Simulation summary

SrTa2O6 [Pnma], temperature: 300
functional: Boltzmann equation in PBEsol
mean lattice thermal conductivity at 300 K by the Boltzmann equation in PBEsol: 4.91 W/(m K)
lattice thermal conductivity in its worst direction at 300 K by the Boltzmann equation in PBEsol: 3.41 W/(m K)
ratio of the best direction's lattice thermal conductivity to the worst's at 300 K by the Boltzmann equation in PBEsol: 2.27
mean width of the phonons, as a share of their frequency, at 300 K by the Boltzmann equation in PBEsol: 2.11 %
share of the lattice thermal conductivity that is tunnelling between modes at 300 K by the Boltzmann equation in PBEsol: 10.59 %

HgCd2S3 [Imm2, No. 44], (010)-oriented surface
functional: r2SCAN
surface energy: 0.36 J/m2

Tl8S3Cl2 [C2/m], (201) surface
functional: r2SCAN+rVV10
remark: perhaps lowered by a distortion
surface energy: 0.30 J/m2

Ga2VO4 [P4122]
functional: r2SCAN+U
formation energy: -2.19 eV/atom